DFT results

[HSE12s] Ca2MnBr6, neutral missing Ca atom in a sheet, 27-atom simulation cell (remark: doubtful): ionization potential = 7.91 eV
[DFT-HSE06] HfZrS2Te2, neutral missing Te atom (next to 2 Hf and 1 Zr) in a sheet, 36-atom simulation cell (remark: doubtful: the run may have ended in a false, metastable or unconverged electronic or spin state): computed gap between filled and empty levels = 0.000 eV
[PET-OMat-S (machine-learned potential)] Ta5Nb3C8 (P4/mmm), neutral Ta vacancy (site 2 of 2), 32-atom cell, from the pure elements: formation energy = 3.90 eV
[DFT-HSE06] ReO3(10-10) slab (#191), 6.2 Å thin film: work function = 6.72 eV [measured: ReO3 (Pm-3m): work function = 6.75 eV (polycrystalline thin film)]
[HISS] V4AuC3 (P63/mmc), Ga substituting for Au, 16.7% Ga: density of states within about 0.4 eV of the Fermi level = 0.401 states/eV per atom
[DFT-HSE06] Cs2PdHgCl6(100) slab (#139), 3.7 Å thin film: ionization potential = 6.55 eV
[PBEsol+SOC] α′-Ag3In (Pm-3m), Pd substituting for In, 1 in 8: density of states within about 0.4 eV of the Fermi level = 0.293 states/eV per atom
[DFT-r2SCAN] Rb2CdNiF6 (#225) (remark: not the ground state): mean electron effective mass = 1.37 electron masses